rhombohedral gallium aluminum phosphide Ga5AlP6 (R3, #146) was studied in WC, where its calculated band-gap energy equals 1.4 eV.
tetragonal Y2PdInSn4 intermetallic (P4/mmm, #123) (+3% uniaxial deformation along [110]) was studied in GGA-PBEsol, where its lattice constant a equals 4.646 Å, its lattice parameter c equals 8.573 Å, its ρ equals 7.848 g/cm^3, its avg. NN distance r_NN equals 3.106 Å, its shortest bond length from Y to its first coordination sphere equals 3.068 Å and its longest Y–X distance (X = first-shell neighbor) equals 3.351 Å.
orthorhombic titanium tin oxide TiSnO4 (Pnc2, #30) (-1.6% uniaxial deformation along [010]) was studied in GGA-PBE, where its calculated band-gap energy equals 2.8 eV.
Within PET-MAD-S 1.6+D3(BJ) (machine-learned potential), rhombohedral Bi3SbTe6 (R3m, #160) (under biaxial strain of -1.5% in the (0001) plane) is found to have an elastic strain energy of 2.653 meV per atom and a mean biaxial stress (tension positive) of -0.849 GPa.
Within PBE+D3(BJ), SnCdO2 (P4mm) is found to have a harmonic mean of the directional hole effective masses of 0.652 m0.
ZnSiN2 (P3m1) (+0.75% biaxial strain in the (0001) plane) was studied in PET-OMat-S (machine-learned potential), where its lowest ω_opt(Γ) (< 0 if imaginary) equals 178.7 cm^-1.
Al7P4As3 (R3m) (R3m order with 14% unlike pairs) was studied in GGA-PBE, where its ρ equals 2.902 g/cm^3, its avg. NN distance r_NN equals 2.410 Å, its lattice constant a equals 3.961 Å and its lattice parameter c equals 67.93 Å.
Within HSE06@PBE, ReSTe (F-43m) is found to have a calculated band-gap energy of 0.6 eV.
Within GGA-PBEsol, tetragonal barium iron hafnium oxide BaFe2HfO6 (P4/mmm, #123) (keeping the BaAl2HfO6 lattice) is found to have an avg. NN distance r_NN of 1.999 Å and an average nearest-neighbor distance at the 6-coordinate Fe site of 1.881 Å.
Within GGA-PBE, trigonal hafnium zirconium niobium nitride Hf3ZrNb2N6 (P3m1, #156) (ε_biax = +2.4% in the (0001) plane, all other strains zero) (remark: doubtful) is found to have an elastic strain energy of 23.51 meV per atom.
trigonal nickel metaphosphate (P-31m, #162) was studied in SevenNet-0 (machine-learned potential) (remark: not the ground state), where its G_Hill equals 85.11 GPa, its Hill Young's modulus E_H equals 219.8 GPa, its single-crystal elastic constant C11 equals 381.5 GPa, its single-crystal elastic constant C12 equals 124.6 GPa, its single-crystal elastic constant C13 equals 90.39 GPa and its single-crystal elastic constant C33 equals 250.0 GPa.
orthorhombic zirconium titanium germanide ZrTiGe2 (Amm2, #38) was studied in LDA, where its lattice constant a equals 7.434 Å, its b-axis lattice constant equals 3.779 Å, its lattice parameter c equals 4.740 Å, its ρ equals 7.093 g/cm^3, its avg. NN distance r_NN equals 2.620 Å and its shortest bond length from Zr to its first coordination sphere equals 2.730 Å.
tetragonal rubidium nickel arsenide RbNi2As2 (I4/mmm, #139) was studied in GGA-PBE, where its lowest ω_opt(Γ) (< 0 if imaginary) equals 51.63 cm^-1.
Within PBEsol+U, TiGeSi2O8 (P3m1) (remark: doubtful) is found to have an electron effective mass m* of 1.27 m0.
Within PET-OMat-S (machine-learned potential), Cu2HgSiSe4 (I-4) is found to have a volume per atom of 23 Å³ per atom.
A two-dimensional crystal of NbSn2SSe5 was studied in r²SCAN (remark: doubtful), where its workfunction equals 5.5 eV.